[rVV10] Cl5 Sb1 (P2₁/c), pressurized to 4 GPa (remark: doubtful: two programs disagree under rVV10): electron band mass = 0.59 m_0
[LAK] ZnIn₂Se₄ (zinc indium selenide) (R3m): calculated electronic band gap = 0.58 eV [measured: ZnIn2Se4 (defect chalcopyrite, I-4): band gap 1.82 eV (298 K)]
[PBEsol] monoclinic BaBiO₃ (C2/m), uniaxially strained by +1.5% along [001]: elastic strain energy = 1.677 meV per atom, σ (uniaxial, tension positive) = 2.275 GPa
[PET-OMat-S (machine-learned potential)] CdO (Fm-3m), on the lattice of CaO: longitudinal wave velocity of the polycrystalline aggregate = 4.581 km s⁻¹, aggregate shear-wave velocity VS = 2.247 km s⁻¹, θD from the mean sound velocity = 310.5 K [measured: unstrained CdO (NaCl structure, Fm-3m): Debye temperature 255 K (diffraction, divalent-ion scattering factors, X-ray Debye-Waller factors)]
[r2SCAN] InGaPAs (Pm): unit-cell parameter a = 7.106 angstrom, b-axis lattice constant = 4.072 angstrom, c lattice constant = 10.03 angstrom, density ρ = 4.989 g/cm³, mean nearest-neighbour (NN) spacing = 2.456 angstrom, conventional unit cell angle β = 90.45 degrees
[PBEsol] Au-In-Bi compound Au₂InBi (Pmmm): volume per atom = 23.7 Å³/atom
[PBEsol] CaSn2S3 (P-3m1) (remark: without LO-TO splitting): highest-frequency Γ mode without LO–TO splitting = 255 1/cm
[mBJ] thiourea (CH₄N₂S) (Pnma): electron band mass = 1.82 m_0